DFT results

[DFT (r2SCAN)] MnFeB2 in #38, +1.5% biaxial strain in the (001) plane: maximum first-shell bond length around iron = 2.206 Å, out-of-plane strain ε⊥ for the (001) orientation = -0.630 %